Calculated properties

[optB86b-vdW] monoclinic WTlOI2Br2 (#12) (remark: doubtful: it includes the strain energy of another functional's geometry): energy of mixing from WTlOBr4 and WTlOI4 in the C2/m structure = 3.720 meV/atom